Simulation summary

trigonal Ta2W4CN5 in P3m1, neutral vacant tungsten site (Vac_W) (site 1 of 4), cell size N_atoms = 48 by hybrid DFT (HSE06) → average DOS within approximately ±0.4 eV of the Fermi level 0.244 states/eV per atom